Within diffusion Monte Carlo on cohesion (with LDA's fixed nodes, against r2SCAN), Na2Mg2TeO6 (space group C2221, No. 20) is found to have a correction by diffusion Monte Carlo to the cohesive energy of -0.15 eV per atom.

Within diffusion Monte Carlo on cohesion (with LDA's fixed nodes, against r2SCAN+rVV10), MgBe2N2 (space group P-3m1, No. 164) is found to have a correction by diffusion Monte Carlo to the cohesive energy of -0.31 eV per atom.

rubidium tellurite (Rb2TeO3) (space group P-3, No. 147) was studied in diffusion Monte Carlo on cohesion (with LDA's fixed nodes, against r2SCAN), where its correction by diffusion Monte Carlo to the cohesive energy equals -0.12 eV per atom.

ditellurium bromide (Te2Br) (space group Pmmn, No. 59) was studied in diffusion Monte Carlo on cohesion (with LDA's fixed nodes, against r2SCAN), where its correction by diffusion Monte Carlo to the cohesive energy equals 0.01 eV per atom.

Within diffusion Monte Carlo on cohesion (with LDA's fixed nodes, against r2SCAN), MgZrN2 (space group R-3m, No. 166) is found to have a correction by diffusion Monte Carlo to the cohesive energy of 0.08 eV per atom.

Within diffusion Monte Carlo on cohesion (with LDA's fixed nodes, against r2SCAN), Mg3P2 (space group Ia-3) is found to have a correction by diffusion Monte Carlo to the cohesive energy of -0.09 eV per atom.

Within diffusion Monte Carlo on cohesion (with LDA's fixed nodes, against r2SCAN+rVV10), SrI2 (space group Pnma) is found to have a correction by diffusion Monte Carlo to the cohesive energy of -0.09 eV per atom.

RbClF2 (space group I4/mcm) was studied in diffusion Monte Carlo on cohesion (with LDA's fixed nodes, against r2SCAN+rVV10), where its correction by diffusion Monte Carlo to the cohesive energy equals -0.21 eV per atom.